Crystal, Case, Functional, Remark, Quadrupole coupling C_Q of ¹⁷O [MHz]
InGaZnO4 in the amorphous phase, "O atom (bonded to 2 In and 1 Ga; 3.44 Å from the defect) at an O vacancy (charge +2; the missing O was bonded to 2 Ga and 1 Zn; nearest metals Ga at 1.6 Å, Zn at 1.9 Å, Zn at 2.5 Å, Ga at 2.8 Å and Zn at 3.1 Å)", HSE06 on r2SCAN geometries, "such values missed their lab check; a learned potential made the glass; includes a lasting rearrangement of the glass; the sign means little, as η is near 1", 3.90